diamond cubic Si (Fd-3m, #227), bismuth-nitrogen pair (Bi_Si–N_i), spin state with total moment 1 μB for defect charge +1 and 0 μB for defect charge 0 by HISS (remark: such values missed their lab check) => full width at half maximum of the emission band at 0 K for electron capture at charge +1 0.14 eV
intermediate in the aqueous cleavage of the Si-O bond of Si(OH)3-OCH3 (a cluster model of deposited SiO2) by water (helped by H3PO4), 3 further explicit waters, etchant at 1 mol/L, associative path; at this point: adduct by ωB97M-V/SMD//B3LYP-D4 => Wiberg bond index (WBI) for the Si-O bond to the departing group 0.40, IAO partial charge of the central Si 1.89 e, charge of the departing O atom in the intrinsic atomic orbital basis -0.57 e
polar orthorhombic (Pca21) HfO2 with La on 3.12% of the cation sites and H on 1.56% of the anion sites, stress-free, one quasi-random Hf31LaO63H cell, single domain, axis 1 the long one and 3 along the polarization as counted from fluorite by DFT (PBEsol) (remark: not checked against measurements) => second-order elastic constant C44 90 GPa, second-order elastic constant C55 88 GPa, second-order elastic constant C66 126 GPa
monoclinic ZrO2 (P2_1/c, #14), substitutional vanadium on the zirconium site, spin state with total moment 0 μB for defect charge +1 and 1 μB for defect charge 0 by DFT (r2SCAN) (remark: the host also self-traps holes; such energies were too low in their lab check) => vertical emission energy for recombination of a valence band hole with the defect in charge state 0 0.63 eV, vertical absorption energy for exciting a valence band electron to the defect at charge +1 2.60 eV
MoP (P-6m2, #187), vacancy-assisted germanium migration, replacing molybdenum, with a molybdenum-site vacancy as its partner by RPBE on r2SCAN geometries (remark: the same calculation in r2SCAN missed its lab check; a structure wasn't relaxed in its final electronic state; an upper bound) => Ea for diffusion at constant cv 3.36 eV
bare Ti(0001), ordered monolayer of the amine C6H7N (R-NH2 → RNH2*, R = phenyl), 3.37 molecules per nm², 1 per cell by r2SCAN+rVV10 on rev-vdW-DF2 geometries (remark: not checked against measurements; r2SCAN+rVV10's magnetism here may be an artefact) => bare-substrate work function 4.63 eV
Co atom inserted into amorphous GeS2, charge state -1, EF at midgap, averaged over the lowest-energy site of each cell by DFT (r2SCAN) (remark: not checked against measurements; a learned potential made the glass; the guest binds to a flaw of the glass in some cells) => solution energy referenced to bulk Co -0.16 eV, E_sol (ref. free Co atom) -4.78 eV
CH3CH(CH3)OH* → CH3CH(CH2)OH* + H* on Ru(0001) precovered with 5.9 Cl/nm², surface cell area 1.02 nm² by rev-vdW-DF2 (remark: this method missed its lab check on clean surfaces' barriers) => barrier height from the adsorbed reactant to the transition state 0.74 eV, ΔΔE_TS (covered − clean, each vs. gas phase) 0.08 eV
bixbyite In2O3, substitutional cadmium on the indium site (Cd_In), charge 0, spin 1/2, on the In site with 6 O at a mean 2.19 Å, about C2 symmetry, nucleus: In with 6 O at 2.17 to 2.19 Å, 2.19 Å from the atom with the most spin, mean of 2 alike by hybrid DFT (HSE06) (remark: the isotropic part lacks core polarization) => ¹¹⁵In isotropic hyperfine constant -78.1 MHz, ¹¹⁵In dipolar hyperfine coupling T (A∥ = A_iso + 2T) 1.19 MHz
aqueous cleavage of the Si-O bond of Si(OSi(OH)3)(OH)2-OSi(OH)3 (a cluster model of SiO2) by HF2⁻, explicit solvation by 3 further H2O, 1 mol dm⁻³ etchant, by an associative mechanism by ωB97M-V/C-PCM//B3LYP-D4 (remark: this method missed its lab check) => relative free energy ΔG of the adduct IM1 at 25 °C (separated reactants taken as zero) 13.7 kJ/mol
4H-SiC, magnesium-phosphorus pair (Mg_Si–P_C), 4H polytype, charge 0, spin 1/2, on the quasi-cubic site of C and the quasi-cubic site of Si, about Cs symmetry, nucleus: P with 3 Si at 2.13 to 2.15 Å and 1 Mg at 2.34 Å, part of the defect, 3.22 Å from the atom with the most spin by hybrid DFT (HSE06) (remark: rough, as it's sensitive to the k-mesh; the isotropic part lacks core polarization) => ³¹P Fermi contact hyperfine constant 57.8 MHz, anisotropic part of the ³¹P hyperfine tensor, (A∥ − a_iso)/2 14.6 MHz
amorphous In-Ga-Zn oxide (In:Ga:Zn = 3:2:1), O atom (of those within 4 Å) whose 1s level changes most at an O vacancy holding one H (charge +1) by HSE06 ΔSCF on r2SCAN geometries (remark: not checked against measurements; a learned potential made the glass; without the cell's charged background, about 0.2 eV higher per unit of positive charge; some sites include a lasting rearrangement of the glass) => site-averaged oxygen 1s core-electron binding energy shift (ΔCEBE) for the 3 sites bonded to 1 indium and 2 gallium atoms, relative to the oxygen mean in the defect-free film -0.27 eV, O 1s core-level shift (CLS) averaged over the 3 sites with 1 In, 2 Ga and 1 Zn as bonded neighbours, referenced to the mean O binding energy in the defect-free film 0.97 eV
AlN, layered hexagonal, buckling suppressed by constraint, cation-site dopants Zn (16.7%) and Zr (16.7%), on a wurtzite-phase (0001) template at -1% epitaxial strain, single quasirandom Al32Zn8Zr8N48 supercell by r2SCAN+rVV10 (remark: not checked against measurements) => relative energy (wurtzite film = 0) 376.3 meV per formula unit
β-PbF2(111), reaction PbBr* + F* + SiBr4(g) → PbBr2* + SiFBr3(g) at a top Pb atom (originally bonded to 7 F), 1.35 nm² cell by rev-vdW-DF2//r2SCAN+rVV10 (remark: not checked against measurements; may include a rearrangement of the surface) => ΔE_uptake of the ligand -0.78 eV
amorphous hydrogenated silicon carbide (a-SiC:H) containing 42 at.% hydrogen (Si40C44H60 model), reaction Si-H + HBr → Si-Br + H2 of one molecule with one Si-H bond, for one typical Si–H bond of length 1.49 Å, with Si bound to 2 H and 2 C and the departing H bound to 1 Si by PBE0-D3(BJ) on r2SCAN+rVV10 geometries (remark: the glass is a bond-switching model) => calculated band gap Eg at Γ of the pristine host (no molecule present) 4.32 eV, calculated supercell band gap at Γ with the unreacted molecule nearby 4.28 eV, calculated E_LUMO − E_HOMO at Γ for the TS cell 3.67 eV, calculated HOMO–LUMO gap of the product cell at Γ 4.26 eV
reaction Ni(iPr-amd)2* → Ni(CH3CH(CH2)NC(CH3)NCH(CH3)CH3)(iPr-amd)* + H* on Ni/Si-terminated NiSi(010) (axes b < a < c), iPr-amd: N,N'-diisopropylacetamidinate by optB88-vdW//rev-vdW-DF2 (remark: this method puts whole depositions too far uphill; the surface itself rearranges) => ΔE of reaction with adsorbates at infinite separation -1.42 eV
monoclinic HfO2 (P21/c), Sn on Hf's site next to interstitial O, charge -1, spin 1/2, about C1 symmetry, nucleus: O with 2 O at 2.04 to 2.31 Å and 3 Hf at 2.10 to 2.34 Å, part of the defect and with the most spin by hybrid DFT (HSE06) (remark: this charge is never the stable one) => ¹⁷O HFC principal value Aii (lowest in magnitude) 41.5 MHz, ¹⁷O HFC principal value Aii (second largest in magnitude) 42.5 MHz, ¹⁷O principal hyperfine coupling constant (largest in magnitude) -251 MHz, core-polarization contribution to the ¹⁷O isotropic hyperfine coupling constant 84.9 MHz
(Sc, F) co-substituted perovskite BaTiO3 (1 Sc on Ti sites and 1 F on O sites per 8 formula units), most stable configuration found, fully relaxed, monoclinic Cm, pseudocubic a ≤ b ≤ c by DFT-LDA (remark: the same calculation in PBEsol on the r2SCAN+rVV10 structure missed its lab check) => electronic dielectric constant along a 5.95, high-frequency dielectric constant along b 5.95, high-frequency dielectric constant along c 5.56
MgZnSe2 (P-4m2, #115), substitutional chromium on the magnesium site (Cr_Mg), chemically ordered alloy by r2SCAN+rVV10 with HSE06 band edges (remark: this method missed its lab check) => minimum stable charge q_min -1 e
nitrogen vacancy near the interface of (0001)-oriented GaN with Al2SiO5, 1.5 Å into the GaN from interface 1, the Ga face, (0001), of GaN against Al2SiO5, at a site bonded to 4 Ga, Fermi level at the VBM of GaN, against N2 molecules by hybrid DFT (HSE06) (remark: one site in one model; not checked against measurements) => defect formation energy in charge state 0 3.98 eV, defect formation energy in charge state -1 6.75 eV, defect formation energy in charge state -3 15.51 eV
initially bare NbN(100), after replacing 7.7 N per nm² by O, 0.78 nm² cell by r2SCAN+rVV10 (remark: a rebuilt layer, which a real surface needn't reach; from a provisional projection) => initial mean ICOHP of intact Nb–N backbonds, surface Nb later bonded to 1 added O -3.29 eV, mean ICOHP per intact Nb–N back bond in the modified surface, surface Nb carrying 1 added O -3.41 eV
CdTe (F-43m) with P on 3.12% of the Te sites (4.5×10²⁰ cm⁻³), periodic array of neutral dopants, at the undoped r2SCAN+rVV10 lattice, no spin-orbit coupling by LAK on r2SCAN geometries (remark: not checked against measurements) => scattering potential of the dopant for valence band holes (product of cell volume and r.m.s. matrix element, wave vector change 0.48 Å⁻¹, 0.18 eV from the band edge) 46 eV Å³
reaction Rh(MeCp)* → Rh(cyclo[C(CH2)CHCHCHCH])* + H* on Rh(211) precovered with 5.6 O per nm², surface cell area 1.07 nm² by harmonic transition-state theory on rev-vdW-DF2 (remark: this method missed its lab check on clean surfaces' barriers; the search may have missed a lower arrangement of the layer) => lg(k_fwd/s⁻¹) at 200 °C 4.8, lg(k_fwd/s⁻¹) at 300 °C 6.1, lg(k_fwd/s⁻¹) at 400 °C 7.0, log10 of the reverse rate coefficient in s⁻¹ per surface site at 300 °C, for unit coverages of the reacting species 4.5
SiO2 (P4_12_12, #92), α-cristobalite, shear on (011) along [100], other stresses relaxed by RPBE => τ_true(γ = 42%) 13.8 GPa
Ruddlesden-Popper Sr5Ti4O13 with 2 K for Sr and 2 Ta for Ti in 2 formula units, lowest arrangement found, stress-free, space group C2 by r2SCAN+rVV10 (remark: not checked against measurements) => effective coordination number (ECN) of potassium 8.7, maximum displacement of potassium atoms from their ideal sites 0.14 Å, avg. bond distance for Ti 1.946 Å, minimum first-shell bond length R_min of Ti 1.782 Å, effective coordination number (ECN) of titanium 5.8, maximum displacement of titanium atoms from their ideal sites 0.21 Å
gaseous Zr(OMe)4(OMe2), name: (dimethyl ether)tetramethoxozirconium by G0W0@ωB97X-D3(BJ)//ωB97X-D3(BJ) (remark: not checked against measurements) => ionization energy of occupied level 1, counted from the highest, degenerate levels grouped 9.6 eV, ionization energy of occupied level 2, counted from the highest, degenerate levels grouped 9.9 eV, ionization energy of occupied level 3, counted from the highest, degenerate levels grouped 10.2 eV, ionization energy of occupied level 4, counted from the highest, degenerate levels grouped 10.7 eV, ionization energy of occupied level 5, counted from the highest, degenerate levels grouped 11.1 eV, ionization energy of occupied level 6, counted from the highest, degenerate levels grouped 12.9 eV
W (Pm-3n, #223), Zn dissolved by RPBE on r2SCAN geometries (remark: the same calculation in r2SCAN missed its lab check on differences between solutes) => activation energy for vacancy-mediated diffusion at equilibrium, referenced to the most stable site 6.10 eV
hydroxylated wurtzite ZnO(0001), with 5.6 bridging OH per nm², surface Zn atom (bonded to 3 O, and to O of the adsorbate; 1.2 Å below the adsorbate-free surface's top heavy atom; one of 2 alike) beside intact adsorbed HCOOH, coverage 0.92 per nm² by r2SCAN ΔSCF on r2SCAN+rVV10 geometries (remark: the slab has an unscreened polarization field; the slab's own field lowers the top's lines by roughly 0.2 eV against the substrate's; at best metastable, as a reacted form is lower; a bond of the surface opens) => ΔEB(Zn 2p3/2) relative to the substrate line 0.23 eV, ΔBE_initial(Zn 2p3/2) vs. substrate peak -0.03 eV
Al0.75Sc0.25N (wurtzite), Mg content 4.17% and Zr content 4.17% of cation sites, stress-free, single Al32Sc12Zr2Mg2N48 special quasirandom structure, collective polarization reversal through the hexagonal-BN-like intermediate by r2SCAN+rVV10 => transition-state volume per cation 22.00 Å3, c/a at the transition state 1.293, calculated energy band gap (at the transition state) 2.18 eV
bare non-crystalline Al2O3, C atom (in CH3; bonded to 3 H, and to Al of the surface) of reacted GaMe3 (split into C2H6Ga (on O) and CH3 (on Al)), 0.90 nm⁻² coverage by r2SCAN+rVV10 (remark: one small patch, and a learned potential made the glass; other products may be lower) => smallest bonded C–H distance 1.09 Å, max. C-H bond distance 1.10 Å, distance from adsorbate C to the bonded surface Al atom 1.95 Å, height along the surface normal, measured from the adsorbate-free slab's topmost heavy atom 1.6 Å
InGaZnO4 (P2/m, #10), lithium-tungsten pair (Li_Zn–W_In), Ga and Zn ordered in rows, charge +1, spin 1/2, on the In site with 6 O at a mean 2.19 Å, about C1 symmetry, nucleus: O with 1 W at 2.00 Å, 1 Zn at 2.06 Å and 2 In at 2.22 to 2.24 Å, 2.0 Å from the atom with the most spin by hybrid DFT (HSE06) (remark: sensitive to the k-mesh) => ¹⁷O HFC principal value Aii (lowest in magnitude) 3.07 MHz, ¹⁷O HFC principal value Aii (second largest in magnitude) 3.21 MHz, ¹⁷O principal hyperfine coupling constant (largest in magnitude) -15.2 MHz, core-polarization contribution to the ¹⁷O isotropic hyperfine coupling constant 2.78 MHz
SiH3Cl* scission to SiH3* + Cl* on Si-terminated PtSi (011) (axis convention b < a < c) precovered by 15.8 Si nm⁻², surface cell area 1.58 nm² by r2SCAN+rVV10//rev-vdW-DF2 (remark: the same calculation in rev-vdW-DF2 missed its lab check on clean surfaces' barriers; the search may have missed a lower arrangement of the layer; it binds differently on the clean surface) => ΔΔE_TS (covered − clean, each vs. gas phase) 0.00 eV